DFT results

the decomposition of the NH adsorbate to H and N adatoms on mixed Al/Ru-terminated RuAl(110) was studied in rev-vdW-DF2 (remark: not checked against measurements), where its reaction energy at infinite separation of the adsorbed species equals -0.15 eV.
Within optB88-vdW//rev-vdW-DF2, the dissociation of adsorbed CoCl2 into adsorbed CoCl and Cl on the I-covered, Si-terminated CoSi2(111) surface (6.3 I nm⁻²) (in-plane cell area 1.12 nm²) (remark: this method puts whole depositions too far uphill; the layer rearranges into a lower form than its reference; the layer has a lower arrangement that the search missed) is found to have a reaction energy at infinite separation of the adsorbed species of -0.54 eV.
Within r2SCAN on r2SCAN+rVV10 geometries, the reaction As-Se + H2 → As-H + H-Se of one molecule with one As-Se bond in amorphous As2Se3 network (lowest value found among bonds of this type) (remark: the same calculation in r2SCAN+rVV10 missed its lab check on reaction energies; a learned potential made the glass) is found to have a reaction energy ΔE referenced to the isolated molecule and the bare glass, negative if favorable of 0.22 eV.
the reaction NH2N* → NH2* + N* on Rh(100) was studied in r2SCAN+rVV10//rev-vdW-DF2 (remark: not checked against measurements), where its reaction energy at infinite separation of the adsorbed species equals -1.56 eV.
The reaction AlCl2* → AlCl* + Cl* (decomposition of an adsorbed fragment; the group's Cl moves to a surface Si atom that is three or more bonds from its site) at neighbouring atoms of two dimers in one row (Si-AlCl2 and Si-Cl) on otherwise bare Si(001)-2×1 (in-plane supercell area of 2.36 nm²) was studied in HSE06-D3(BJ)//r2SCAN+rVV10 (remark: not checked against measurements; the surface rearranged as it relaxed), where its E_rxn equals 0.08 eV and its reaction energy (to the product, at the best site found) equals -0.36 eV.
the reaction AlH(Cp)* → AlH* + (Cp)* on Al/Cu-terminated η2-CuAl(001) (axes b < c < a) was studied in RPBE//rev-vdW-DF2 (remark: this method puts whole depositions too far uphill), where its reaction energy at infinite separation of the adsorbed species equals -0.07 eV.
The reaction Se-Se + H2S → Se-SH + H-Se of one molecule with one Se-Se bond in amorphous GeSe2 network (at one 2.36 Å bond picked as typical, with the attacked Se bonded to 1 Se and 1 Ge, and the leaving Se to 1 Ge and 1 Se at an angle of 98° to the bond) was studied in PBE0-D3(BJ) on r2SCAN+rVV10 geometries (remark: the same calculation in r2SCAN+rVV10 missed its lab check on reaction energies; a learned potential made the glass), where its reaction energy ΔE referenced to the isolated molecule and the bare glass, negative if favorable equals 0.21 eV.
Within r2SCAN on r2SCAN+rVV10 geometries, the reaction Mg-O + NH3 → Mg-NH2 + H-O of one molecule with one Mg-O bond in amorphous CaMgSi2O6 network (at one 2.1 Å bond picked for a low transition state, with the attacked Mg bonded to 5 O, and the leaving O to 1 Si, 2 Mg and 1 Ca at angles of 94°, 96° and 163° to the bond) (remark: the same calculation in r2SCAN+rVV10 missed its lab check on reaction energies; a learned potential made the glass; other bonds change too; the search is unsure in glasses with a metal) is found to have a reaction energy ΔE referenced to the isolated molecule and the bare glass, negative if favorable of 0.69 eV.
Within RPBE//rev-vdW-DF2, the reaction PH* → H* + P* on Pt(111) (remark: not checked against measurements) is found to have a reaction energy at infinite separation of the adsorbed species of -0.45 eV.
Within HSE06-D3(BJ)//r2SCAN+rVV10, the reaction F* + H* → HF(g) (recombinative desorption) at the two atoms of one dimer (Si-F and Si-H) on otherwise H-terminated 3C-SiC(001)-(2×1) surface (A = 1.52 nm² per surface cell) (remark: not checked against measurements) is found to have an E_rxn to fully separated products of 4.33 eV.
The reaction Nb-O + NH3 → Nb-NH2 + H-O of one molecule with one Nb-O bond in amorphous Nb2O5 (mean over 3 typical bonds) was studied in r2SCAN+rVV10 (remark: this method missed its lab check on reaction energies; a learned potential made the glass; the search is unsure in glasses with a metal; at some sites the attacked bond doesn't fully break), where its reaction energy ΔE referenced to the isolated molecule and the bare glass, negative if favorable equals 0.29 eV.
the reaction AlH(acac)* → AlH* + acac* on Al/Cu-terminated θ-CuAl2(101) (acac: acetylacetonate) was studied in optB88-vdW//rev-vdW-DF2 (remark: this method puts whole depositions too far uphill), where its reaction energy at infinite separation of the adsorbed species equals 0.92 eV.
the reaction Ru(C6H6)* → Ru(cyclo[CCHCHCHCHCH])* + H* on Ru/Si-terminated CsCl-type RuSi(110) precovered with 14.4 Si per nm² (in-plane cell area 0.97 nm²) was studied in r2SCAN+rVV10//rev-vdW-DF2 (remark: this method puts whole depositions too far uphill; the surface itself rearranges), where its reaction energy at infinite separation of the adsorbed species equals 0.31 eV.
The etch step (*N)2(*NH)SiF + HF(g) + H2O(g) → (*N)(*NH)SiF2 + *NH + H2O(g) (HF breaking the Si-N back bond (to *N), with H2O as the proton's relay) on amorphous Si3N4 with F and NH surface densities of 4.3 and 4.3 nm⁻², respectively (reacting Si: initial d(Si-F) = 1.59 Å, d(Si-N) = 1.69, 1.80, 1.84 Å, 1.80 Å bond broken, 1.16 nm² supercell) was studied in r2SCAN+rVV10 (remark: not checked against measurements; a ligand bridges two atoms, which the equation doesn't show; its edge-sharing tetrahedra may be unusually reactive; one patch of a glass that a learned potential made; one site of one small amorphous model; the surface is metastable, as it has a lower form), where its ΔE (separated reactants → separated products) equals -0.38 eV.
Within r2SCAN on r2SCAN+rVV10 geometries, the reaction Ge-O + CH3OH → Ge-OCH3 + H-O of one molecule with one Ge-O bond in amorphous GeO2 network (single site chosen for a low-energy product: bond length 1.77 Å, Ge under attack with 4 O neighbors, departing O with 2 Ge neighbors and a bond angle of 111°) (remark: the same calculation in r2SCAN+rVV10 missed its lab check on reaction energies; a learned potential made the glass; other bonds change too; the attacked bond doesn't fully break) is found to have a reaction energy ΔE referenced to the isolated molecule and the bare glass, negative if favorable of -0.56 eV.
The reaction O-H* + O-Ga(OH)2* → (O)2Ga(OH)* + H2O (condensation; following O-H* + GaMe3 → O-GaMe2* + CH4 and then O-GaMe2* + H2O → O-GaMe(OH)* + CH4 and then O-GaMe(OH)* + H2O → O-Ga(OH)2* + CH4; the grafted Ga is bonded to one O and one OH of the surface) on hydroxylated β-Ga2O3(010), with 5.8 terminal OH and 5.8 bridging OH per nm² (1.37 nm² cell) was studied in r2SCAN+rVV10 (remark: not checked against measurements), where its ΔEr at the best site identified, products at infinite separation equals 1.19 eV.
Within ωB97M-V//r2SCAN+rVV10, the reaction Ga(C2H5)2* → GaH(C2H5)* + C2H4(g) (β-hydride elimination; the group's β H atom goes to the Ga atom that bore the alkyl) at the two atoms of one dimer (Ge-Ga(C2H5)2 and Ge-H) on Ge(001)-(2×1):H surface, apart from the reacting sites (A = 2.56 nm² per surface cell) (remark: not checked against measurements) is found to have an E_rxn to fully separated products of 1.47 eV, a reaction energy to the adsorbed products, before desorption of 0.88 eV and an E_des (product) of 0.60 eV.
the reaction Mo((CH3)3CN)2(N(CH3)2)2* → Mo(CH3C(CH2)(CH3)N)((CH3)3CN)(N(CH3)2)2* + H* on Si-terminated Mo3Si(110) was studied in rev-vdW-DF2 (remark: this method puts whole depositions too far uphill), where its reaction energy at infinite separation of the adsorbed species equals 0.00 eV.
Within r2SCAN+rVV10//rev-vdW-DF2, the reaction Si2H6* → SiH3SiH2* + H* on Co/Si-terminated CoSi(100) precovered with 3.2 Me-amd per nm² (1.56 nm² cell, Me-amd: N,N'-dimethylacetamidinate) (remark: not checked against measurements; it may split as it lands; the layer rearranges into a lower form than its reference; the layer has a lower arrangement that the search missed; the slab's lower magnetic state isn't used) is found to have a reaction energy at infinite separation of the adsorbed species of -0.02 eV.
Within rev-vdW-DF2, CH3N(C)CH2C(CH3)O(ads) → CH3N(C)CH2C(CH2)O(ads) + H(ads) on the Ni(111) surface (remark: not checked against measurements) is found to have a reaction energy at infinite separation of the adsorbed species of -0.39 eV.
Within r2SCAN+rVV10, the ligand transfer F* + AlCl(CH3)2 → CH3* + AlFCl(CH3), which hands CH3 to the added Zr atom (originally bonded to 6 F) on β-ZrF4(100) with one added ZrF4 unit (surface area of 1.54 nm² per cell) (remark: not checked against measurements; a surface atom is also pulled from its site) is found to have a reaction energy before product desorption, relative to the separated reactants of -1.47 eV.
Within rev-vdW-DF2, H atom transfer from adsorbed CH3N(CH3)CH2CH to the Al-terminated NiAl(100) surface, leaving CH3N(CH3)CHCH* (remark: not checked against measurements) is found to have a reaction energy at infinite separation of the adsorbed species of -0.37 eV.
Within rev-vdW-DF2, the reaction CH3CH2OH* → CH2CH2OH* + H* on Ir(111) precovered with 7.8 CO per nm² (1.03 nm² cell) (remark: not checked against measurements; the layer rearranges into a higher form than its reference, and a lower one may exist) is found to have a reaction energy at infinite separation of the adsorbed species of 0.37 eV.
Within optB88-vdW//rev-vdW-DF2, the elementary step CHCHCCH* → C2H2* + CHC* on HfN(100) with mixed Hf/N termination (remark: not checked against measurements) is found to have a reaction energy at infinite separation of the adsorbed species of 0.61 eV.